We ran CHGNet 0.3.0 (machine-learned potential) on Rb2MnF5 in P4/mmm (remark: not the ground state) and found that its average volume per atom is 20 A^3/atom. When MgCdI4 in P2/m is calculated with HSE06+D3, the average volume per atom is 36 A^3/atom. We ran r2SCAN+rVV10 on iron dinitride in Pnnm and found that its average volume per atom is 7 A^3/atom. When Mg2PtAg2Pd in Pm is calculated with GGA-PBEsol, the average volume per atom is 16 A^3/atom.